DFT results

## Al3CuNbTa (R3m), -1% uniaxial strain along [1-100]
r2SCAN results
lowest optical phonon frequency at Γ (imaginary shown as negative): 128.5 cm-1

## Ga3AlP3Sb (Amm2)
r²SCAN0 results
remark: doubtful: differences from other cells or methods may come from unequal k-meshes, smearings or other settings
computed bandgap: 1.86 eV

## HgMnS2 (P3m1)
PBEsol results
cell volume per atom: 23.3 Å³/atom

## Cu2ZrNb (P4mm)
HSE06 results
Debye temperature Θ_D from the average sound velocity: 345.0 K

## ordered Sn0.3Ge0.1Si0.6 (R3m), +1.12% shear strain between [0001] and [11-20]
GFN1-xTB (tight binding) results
E_strain: 0.232 meV per atom
τ: 0.268 GPa

## AlMoSi (Fdd2), on the lattice of TaAlSi
PBEsol results
computed bandgap: 0.00 eV

## GaIn2Cd3P3Se3 (Cm), +1.6% biaxial strain in the (010) plane, other dimensions held
r2SCAN results
remark: without LO-TO splitting
highest Γ-point phonon frequency: 331 cm-1

## In6ZrAl (P4/mmm)
HSE06 results
computed bandgap: 0.00 eV

## Zn2Pt (I4/mmm), on the lattice of PtAu2
SCAN results
D(E) averaged from about 0.2 eV below to about 0.2 eV above E_F: 0.294 states/eV per atom

## hcp Al (P63/mmc)
HSEsol results
remark: doubtful: it includes the strain energy of another functional's geometry
ΔE vs. FCC: 40.76 meV per atom

## GaAl2Zr (P4/mmm), on the lattice of ZrZn2Ga
r2SCAN results
D(E) averaged from about 0.2 eV below to about 0.2 eV above E_F: 0.413 states/eV per atom
Fermi-surface average of v_F: 7.618 10⁵ m/s
Drude plasma energy ħω_p averaged over directions: 7.046 eV
basal-plane Drude plasma energy ħω_p: 6.847 eV
c-axis Drude plasma frequency: 7.428 eV
ρ × λ (directional average): 9.167 10⁻¹⁶ Ω m²

## L10 PtNi (P4/mmm)
optB86b-vdW results
cell volume per atom: 13.1 Å³/atom

## MoWSe2S2 (P1)
GFN1-xTB (tight binding) results
remark: doubtful: it relaxed to a cell whose proportions differ from the given one's by over 8%
bulk modulus B_0: 54 GPa

## TiHf3N (Pm-3m)
r²SCAN+SOC results
D(E) averaged from about 0.2 eV below to about 0.2 eV above E_F: 0.882 states/eV per atom

## Pb2GeSn (Pmm2)
r2SCAN results
cell volume per atom: 35.3 Å³/atom

## In4PAsSb2 (Pmm2)
r2SCAN results
lowest optical phonon frequency at Γ (imaginary shown as negative): 37.01 cm-1

## CsNCO (R3m)
PBE0 results
computed E_g^dir: 6.522 eV

## BiInScO2 (I4mm)
PBEsol results
remark: without LO-TO splitting
highest Γ-point phonon frequency: 550 cm-1

## CdCN2 (I-4m2)
HSE06 results
computed E_g^dir: 4.326 eV

## PbGe (Pmma), on the lattice of SnGe
TM results
D(E) averaged from about 0.2 eV below to about 0.2 eV above E_F: 0.213 states/eV per atom
Fermi-surface average of v_F: 5.050 10⁵ m/s

## SnSc2ZnN4 (I-4)
TM results
remark: doubtful
directional harmonic mean hole mass ⟨1/m_h*⟩⁻¹: 2.206 m_e

## GaCd2AgTe4 (Pmn2_1)
r2SCAN results
electron effective mass m*: 0.09 m_e

## K2PBr5 (I4mm), on the lattice of K2PCl5
r²SCAN+D3(BJ) results
remark: without LO-TO splitting
highest Γ-point phonon frequency: 419 cm-1

## HfSn3O8 (I-42m)
PET-OMat-S (machine-learned potential) results
cell volume per atom: 11.8 Å³/atom

## MgGe2Zn2O5 (R3m)
HSE06 results
electron effective mass m*: 0.73 m_e

## AlPS4 (I-4)
PET-OMAD-S (machine-learned potential) results
bulk modulus B_0: 24 GPa

## AlGa2ScN4 (P-4m2)
PBEsol results
bulk modulus B_0: 178 GPa

## Al2Cs2P2S (C2/m), -1% biaxial strain in the (001) plane
r2SCAN results
computed E_g^dir: 2.404 eV

## SO3 (P21/c), +3% biaxial strain in the (010) plane
HSE06+D3(BJ) results
computed E_g^dir: 7.846 eV

## Sn2TeS2 (C2/m)
r²SCAN+rVV10 results
remark: doubtful: the cell and its end members may not have kept one structure
excess enthalpy over a mechanical mixture of P-3m1 Sn2Te3 and P-3m1 Sn2S3: 11.82 meV per atom

## ordered In0.25Al0.75Bi (Cm), on the lattice of InAl3Sb4
r2SCAN results
lowest optical phonon frequency at Γ (imaginary shown as negative): 17.39 cm-1

## Ag5H4F (C2/m)
r2SCAN results
ρ: 8.012 g/cm^3
mean nearest-neighbor separation: 2.021 Å
unit-cell parameter a: 10.66 Å
b-axis length: 2.879 Å
unit-cell parameter c: 7.982 Å
conventional unit-cell parameter β: 107.9 °